DFT results

| formula | case | method | result |
|---|---|---|---|
| aqueous species TiF2(OH)3(H2O)⁻ | distorted octahedral, singlet | B3LYP-D4/C-PCM with no outer waters | shortest bond length from Ti to F 1.890 Å; longest bond length from Ti to F 1.901 Å; shortest bond length from Ti to hydroxide 1.858 Å; longest bond length from Ti to hydroxide 1.906 Å; bond length from Ti to water 2.483 Å |
| aqueous species TiF4(H2O)2⁻ | octahedral, doublet | B3LYP-D4/C-PCM with no outer waters | shortest bond length from Ti to F 1.896 Å; longest bond length from Ti to F 1.946 Å; bond length from Ti to water 2.299 Å |
| [TiF3(OH)(H2O)2] in aqueous solution | distorted octahedral, singlet | B3LYP-D4/C-PCM with no outer waters | shortest bond length from Ti to F 1.814 Å; longest bond length from Ti to F 1.834 Å; bond length from Ti to hydroxide 1.803 Å; shortest bond length from Ti to water 2.214 Å; longest bond length from Ti to water 2.283 Å |